Simulation summary

* M'-type TaDyO$_4$, -3% uniaxial strain along [010], other dimensions held: PBEsol (remark: not the ground state) magnetic moment per atom 0.83 Bohr magnetons per atom
* orthorhombic Bi$_{12}$Cr$_4$Ba (Immm, orthorhombic): PBE magnetic moment per atom 0.00 Bohr magnetons per atom
* hexagonal Fe$_2$Ba$_3$TeO$_9$ (P6$_3$mc, hexagonal): r2SCAN magnetic moment per atom 0.00 Bohr magnetons per atom
* tetragonal TiZr$_2$NbO$_8$ (P$\bar{4}$m2, tetragonal): PBE magnetic moment per atom 0.03 Bohr magnetons per atom
* rhombohedral NiMo$_6$Se$_8$ (R$\bar{3}$, rhombohedral): PBEsol magnetic moment per atom 0.02 Bohr magnetons per atom
* LiVF3 (R-3): MS2 magnetic moment per atom 0.00 Bohr magnetons per atom
* orthorhombic CoRu$_7$ (Cmmm, orthorhombic), on the lattice of Fe7Co: PBEsol magnetic moment per atom 0.11 Bohr magnetons per atom
* trigonal Fe$_8$NbHf$_3$ (P3m1, trigonal), spins ferromagnetic: PBE magnetic moment per atom 1.04 Bohr magnetons per atom
* TiV3O8 (P2/m), -0.75% biaxial strain in the (001) plane: revPBE magnetic moment per atom 0.25 Bohr magnetons per atom
* B1 CrN: PBEsol (remark: not the ground state) magnetic moment per atom 0.94 Bohr magnetons per atom
* cubic VSrO$_3$, -1.2% biaxial strain in the (110) plane: PBEsol magnetic moment per atom 0.00 Bohr magnetons per atom
* CuFeBr4 (Cmmm): PBEsol magnetic moment per atom 0.72 Bohr magnetons per atom
* rhombohedral AlCo$_8$Ta$_3$ (R3m, rhombohedral): PBE magnetic moment per atom 0.29 Bohr magnetons per atom
* MoSn2S6 (C2/m): r2SCAN+rVV10 magnetic moment per atom 0.19 Bohr magnetons per atom
* orthorhombic ZnNi$_2$P$_2$O$_8$ (Fddd, orthorhombic): PBE+U magnetic moment per atom 0.00 Bohr magnetons per atom
* rhombohedral Co$_7$Mo$_3$W$_3$ (R3m, rhombohedral): r2SCAN magnetic moment per atom 0.86 Bohr magnetons per atom